r²SCAN+D3(BJ)-ATM run on GaAl₄N₅ (Imm2) (remark: doubtful) finished: electron effective mass = 0.38 electron masses
r²SCAN+rVV10 run on WOCl₄ (I4), under biaxial strain of -1% in the (001) plane finished: strain normal to the (001) plane = 0.230 %